With DFT-r2SCAN, we obtain for an In atom (bonded to 5 O; 3.99 Å from the defect) at an O vacancy (charge +2; the missing O was bonded to 2 Ga and 1 Zn; nearest metals Zn at 2.3 Å, Ga at 2.5 Å, Ga at 2.7 Å, In at 3.3 Å and Ga at 3.8 Å) in low-density a-InGaZnO4 model with ρ = 5.24 g·cm⁻³ (remark: such values missed their lab check, which had only other elements; a learned potential made the glass; includes a lasting rearrangement of the glass; the sign means little, as η is near 1) a C_Q(¹¹⁵In) of -265 MHz and an EFG tensor asymmetry of 0.99.